DFT results

Crystal; Symmetry; Method; Result
CuP4O11; P-1; r2SCAN; "elastic constant C11 89.6 GPa; elastic constant C12 1.3 GPa; elastic constant C13 15.7 GPa; elastic constant C22 95.4 GPa; elastic constant C23 11.2 GPa; elastic constant C33 74.5 GPa"
Cr2TiSe4; Cm; r2SCAN; "elastic constant C44 38.4 GPa; elastic constant C55 40.4 GPa; elastic constant C66 28.5 GPa; elastic constant C15 -6.4 GPa; elastic constant C25 1.4 GPa; elastic constant C35 1.8 GPa"
Sc3Pt2Si4; C2/m; r2SCAN; "elastic constant C44 54.9 GPa; elastic constant C55 76.9 GPa; elastic constant C66 73.5 GPa; elastic constant C15 -24.1 GPa; elastic constant C25 -25.2 GPa; elastic constant C35 -38.6 GPa"
Zr4InC2Te; P-6m2; r2SCAN; "elastic constant C11 254 GPa; elastic constant C12 65.9 GPa; elastic constant C13 73.9 GPa; elastic constant C33 245 GPa; elastic constant C44 91.3 GPa"
Y3PtZn2; P-3m1; r2SCAN; "elastic constant C11 139 GPa; elastic constant C12 60.6 GPa; elastic constant C13 50.7 GPa; elastic constant C33 141 GPa; elastic constant C44 36.4 GPa; elastic constant C14 5.9 GPa"
Zr2Pd2Zn3; C2/m; r2SCAN; elastic constant C46 -3.8 GPa
Zn8Se7S; F-43m; r2SCAN; "elastic constant C11 91.8 GPa; elastic constant C12 53.9 GPa; elastic constant C44 42.3 GPa"
ilmenite-type ZnSiO3; R-3; r2SCAN; elastic constant C15 1.8 GPa
Ag2ZnGaS4; I-4; r2SCAN; "elastic constant C11 87.1 GPa; elastic constant C12 66.9 GPa; elastic constant C13 60.5 GPa; elastic constant C33 75.4 GPa; elastic constant C44 24.0 GPa; elastic constant C66 32.6 GPa"
ScAsO3; C2/c; r2SCAN; "elastic constant C11 169 GPa; elastic constant C12 39.2 GPa; elastic constant C13 70.0 GPa; elastic constant C22 102 GPa; elastic constant C23 56.1 GPa; elastic constant C33 188 GPa"
double perovskite Ca2LuNbO6; -; r2SCAN; elastic constant C46 5.9 GPa
Mn3Fe2Sb(PO4)6; P1; r2SCAN+U; "elastic constant C45 0.0 GPa; elastic constant C46 15.9 GPa; elastic constant C56 0.9 GPa"
Mn2O(BO3); P21/c; r2SCAN+U; elastic constant C46 -4.4 GPa
Nd3ReO7; Cmcm; r2SCAN; "elastic constant C11 296 GPa; elastic constant C12 106 GPa; elastic constant C13 125 GPa; elastic constant C22 196 GPa; elastic constant C23 59.5 GPa; elastic constant C33 278 GPa"
MgRhAsO6; P-31c; r2SCAN; "elastic constant C11 340 GPa; elastic constant C12 134 GPa; elastic constant C13 74.9 GPa; elastic constant C33 163 GPa; elastic constant C44 63.0 GPa; elastic constant C15 -3.0 GPa"
Ni8GeAs2; C2/m; r2SCAN; elastic constant C46 10.5 GPa
Sr2ZnO3; C2/c; r2SCAN; "elastic constant C44 60.4 GPa; elastic constant C55 52.8 GPa; elastic constant C66 39.6 GPa; elastic constant C15 -16.5 GPa; elastic constant C25 -4.5 GPa; elastic constant C35 7.6 GPa"
C9H13NO6S; P21; r2SCAN+rVV10; "elastic constant C44 6.2 GPa; elastic constant C55 5.8 GPa; elastic constant C66 11.6 GPa; elastic constant C15 -0.4 GPa; elastic constant C25 2.1 GPa; elastic constant C35 5.6 GPa"
hexagonal BaAl2O4; P63; r2SCAN; "elastic constant C11 150 GPa; elastic constant C12 70.2 GPa; elastic constant C13 58.9 GPa; elastic constant C33 152 GPa; elastic constant C44 40.7 GPa"
Ru4Ga3Al; Pmmm; r2SCAN; "elastic constant C11 337 GPa; elastic constant C12 171 GPa; elastic constant C13 170 GPa; elastic constant C22 383 GPa; elastic constant C23 124 GPa; elastic constant C33 384 GPa"
CaIr2Al2; P4/nmm; r2SCAN; "elastic constant C11 190 GPa; elastic constant C12 83.7 GPa; elastic constant C13 108 GPa; elastic constant C33 182 GPa; elastic constant C44 37.7 GPa; elastic constant C66 51.6 GPa"
Nd3Mn4Sn4; Immm; r2SCAN; "elastic constant C11 135 GPa; elastic constant C12 51.4 GPa; elastic constant C13 37.6 GPa; elastic constant C22 110 GPa; elastic constant C23 33.2 GPa; elastic constant C33 145 GPa"
Gd3In5; Cmcm; r2SCAN; "elastic constant C44 16.7 GPa; elastic constant C55 25.0 GPa; elastic constant C66 25.2 GPa"
NbTe4; P4/mcc; r2SCAN+rVV10; "elastic constant C11 92.8 GPa; elastic constant C12 23.1 GPa; elastic constant C13 13.5 GPa; elastic constant C33 97.2 GPa; elastic constant C44 14.9 GPa; elastic constant C66 29.0 GPa"